r²SCAN+rVV10 gives CaAuPdGe2 in I-4m2 a formation energy of -0.59 eV atom⁻¹.